First-principles data

[r²SCAN] LuSi (Cmcm) (remark: not checked against measurements): a-axis Drude plasma energy squared = 5.97 eV², squared Drude plasma frequency (ħω_p)² along b = 9.77 eV², squared Drude plasma frequency (ħω_p)² along c = 38.7 eV²
[r2SCAN+rVV10//rev-vdW-DF2] atomic O adlayer on Cu(111), A = 0.9 nm² (remark: the surface itself rearranges; at best metastable in rev-vdW-DF2; may include the slab's own magnetism; may be far too high, as forms that rebuild the surface were set aside): average formation energy per adsorbate at a coverage of 13.3 nm⁻², relative to gas-phase O2 = -0.75 eV
[HSE06 ΔSCF on r2SCAN+rVV10 geometries] AlN(0001) with 75% F coverage relative to the top-layer Al sites, surface Al atom (bonded to 3 N and F; 1.8 Å below the adsorbate-free surface's top heavy atom) beside reacted AlCl3 (split into AlCl2 (on Al and F) and Cl (on Al)), surface coverage 1.00 nm⁻² (remark: its lab check passed, but had no case like this; the slab has an unscreened polarization field; the slab's own field lowers the top's lines by roughly 0.55 eV against the substrate's; its calibration, in a metal, may not carry over; other products may be lower): Al 2p3/2 core-electron binding energy (CEBE) from the adsorbate-free substrate's vacuum level on a scale anchored to one measured line = 80.99 eV
[r²SCAN] a C dangling bond (backed by three Si) with added H near the interface of nitrided SiO2 on the polar faces of 4H-SiC, 1.0 Å into the 4H-SiC from interface 2, the C face, (000-1), of 4H-SiC against nitrided SiO2 (remark: one site in one model; this method missed its lab check): C–H bond length in charge state 0 = 1.091 angstrom, harmonic C-H stretch frequency at charge 0 = 3085 1/cm, C-H stretching-mode wavenumber including anharmonicity, charge state 0 = 2967 1/cm, harmonic C-D stretch wavenumber at charge state 0 = 2265 1/cm, ν_anh(C-D), charge 0 = 2201 1/cm
[r²SCAN] substitutional Mo on the Ru site in amorphous Ru80P20, arithmetic mean over sites (remark: a learned potential made the glass): Bader charge of Mo = 0.89 e, Bader atomic volume of Mo = 12.9 Å3, local moment on the Mo atom = 0.0 μ_B, minimum interatomic distance to Mo = 2.50 angstrom
[r2SCAN+rVV10] BCl3 adsorbed on bare rutile-phase SnO2(110), undissociated, 0.78 molecules/nm² (remark: at best metastable, as a reacted form is lower in r2SCAN+rVV10): sum of the net atomic Bader charges over the adsorbate = 0.25 e, adsorbate-induced shift of the vacuum level = -0.07 eV
[r²SCAN] beta-trisilicon tetranitride, Si-site Ta, lowest formation energy configuration for each q (remark: the supercell may bias an open shell's anisotropy; not checked against measurements): biaxial strain coefficient of the formation energy, (001) plane, tensile strain positive, charge state q = 0 = -186 meV/%, lowest slope of formation energy vs. tensile strain among defect orientations, uniaxial stress along [100], charge 0 = -114 meV/%, strain sensitivity of the defect formation energy under [100] uniaxial tensile stress, signed maximum over orientations (q = 0) = 4 meV/%
[RPBE + defect scattering theory] Al3Nb (niobium trialuminide) (I4/mmm, #139), Al-site W, Al site, Wyckoff position 4d, Al3Ti-type (D0_22) (remark: not checked against measurements; only the initial slope, as a whole at.% may add far less; may not be converged with the cell's size; spin-orbit coupling would change it): direction-averaged residual resistivity per atomic percent in the dilute limit = 170 μΩ cm per at.%